crystal & space group & case & functional & remark & result \\
\hline
Rh in place of one Pd atom 1.9 Å below the Pd(100) surface & - & - & rev-vdW-DF2 & - & height of Rh above the clean surface's top atoms -1.94 Å; displacement of Rh from the lattice site 0.01 Å; distance from Rh to the nearest Pd 2.72 Å; Bader charge of Rh 0.14 e; largest displacement of a host atom 0.03 Å \\
MgZn7Se8 & F-43m, cubic & phosphorus interstitial (P(i)), an ordered alloy, in the growth that favours it most, with chemical potentials relative to the elements of 0 eV for P & r2SCAN with HSE06 band edges & a lower state may be missing; not checked against measurements & formation energy with Fermi level at valence band top (charge +2) 1.82 eV; formation energy with Fermi level at valence band top (charge +1) 1.99 eV; formation energy with Fermi level at valence band top (charge 0) 3.24 eV; formation energy with Fermi level at valence band top (charge -1) 4.92 eV; formation energy with Fermi level in mid gap 3.24 eV \\
monoclinic hafnium dioxide & - & niobium substitutional on hafnium adjacent to a carbon substitutional on oxygen (NbHf–CO), charge -2, spin 1/2, on the O site with 4 Hf at a mean 2.20 Å, about C1 symmetry, nucleus: C with 1 Nb at 1.99 Å and 3 Hf at 2.15 to 2.20 Å, part of the defect, 1.99 Å from the atom with the most spin & r2SCAN on HSE06 geometries & - & net spin on the atom (in its Voronoi cell) -0.002 electrons \\
uncovered InP(110) & - & band of the antisymmetric Mo-O stretch of O bonded to In and Mo (one mode per cell) at the reacting site after the step MoO2Cl2 → MoO2Cl* + Cl*, 1.5 nm² cell & rev-vdW-DF2 & the product may have lower forms & harmonic wavenumber 846 cm-1 \\
O-site vacancy in amorphous quaternary Ga–Sn–Zn–O, Ga:Sn:Zn = 1:2:4 & - & mean over sites & r²SCAN & a learned potential made the glass; probably too shallow; leaves out levels buried in the valence band, so may be too shallow; some of its traps are shallow in r2SCAN, and may ionise in a larger cell & filled Kohn-Sham defect level relative to the conduction band minimum (charge 0) -0.70 eV \\
Y+P co-substituted Hf0.5Zr0.5O2 with the tetragonal P42/nmc structure (cation-site fractions: 6.25% Y, 6.25% P) & - & stress-free, one quasi-random Hf14Zr14Y2P2O64 cell & HSE06 on r2SCAN+rVV10 geometries & not checked against measurements; the tetragonal cell is distorted, and is tetragonal only on average & highest filled level relative to the polar Pca21 phase's (aligned at the anions) -0.24 eV; lowest empty level relative to the polar Pca21 phase's (aligned at the anions) 0.08 eV \\
hydroxylated α-Al2O3(0001) slab carrying 15.3 bridging OH groups per square nanometer of surface & - & N atom (in a molecule with no bond to the surface; bonded to 2 C and Zr; accepting an H bond from O; one of 3 alike) of intact adsorbed ZrCp(NMe2)3, coverage 0.73 per nm² & r2SCAN on r2SCAN+rVV10 geometries & - & Bader charge of N (ground state) -1.30 e; Bader charge of N (with the core hole, counting its charge) -1.21 e; adsorbate's gain of Bader electrons with the core hole (which overstates the charge transfer) 0.07; range of the initial-state N 1s shifts over the like atoms (highest less lowest) 0.21 eV \\
oxidative addition reaction Pt(CH2CHCH2)2 + SiH4 → PtH(CH2CHCH2)2(SiH3) in the gas phase & - & - & transition-state theory with Eckart tunneling on PW6B95-D3(BJ)//ωB97X-D3(BJ) & the same calculation in ωB97M-V missed its lab check on rates; may be far slower at low pressure & log10 of the rate constant in cm³ molecule⁻¹ s⁻¹ (100 °C, high-pressure limit) -18.5; log10 of the rate constant in cm³ molecule⁻¹ s⁻¹ (200 °C, high-pressure limit) -17.3; log10 of the rate constant in cm³ molecule⁻¹ s⁻¹ (300 °C, high-pressure limit) -16.5; log10 of the rate constant in cm³ molecule⁻¹ s⁻¹ (400 °C, high-pressure limit) -15.9 \\
the gas-phase ion-pair formation e⁻ + YH(OEt)2 → YH(OEt)⁺ + OEt⁻ + e⁻ & - & - & CCSD(T)//ωB97X-D3(BJ) & not checked against measurements & thermochemical threshold energy at 0 K 9.08 eV \\
HfO2 (polar orthorhombic Pca2₁) doped with Sc on 6.25% of the cation sublattice and charge-balanced by vacancies on 1.56% of O sites & - & (111) film at 0% biaxial strain, one quasi-random Hf30Sc2O63 cell, lowest unconstrained path found for polarization reversal in 32 formula units & r2SCAN+rVV10 & - & volume per cation site (at the transition state) 33.51 Å³; calculated band gap (at the transition state) 4.0 eV \\
gaseous Mo(NtBu)Me2 & - & name: (tert-butylimido)dimethylmolybdenum & G0W0@ωB97X-D3(BJ)//ωB97X-D3(BJ) & not checked against measurements & binding energy of occupied level 19 (counted from the highest, with levels of like energy grouped) 22.4 eV; binding energy of occupied level 20 (counted from the highest, with levels of like energy grouped) 22.9 eV; binding energy of occupied level 21 (counted from the highest, with levels of like energy grouped) 26.7 eV \\
a bilayer of HfSSe (S-Hf-Se from the bottom) on HfS2 in AbC BaC stacking & - & sites lettered from the bottom, anions in capitals, strained to a common lattice & rev-vdW-DF2 & not checked against measurements & electrostatic potential step (vacuum above minus below) -37.3 mV; interlayer shear mode of rigid layers 13.0 cm-1; interlayer breathing mode of rigid layers 30.5 cm-1 \\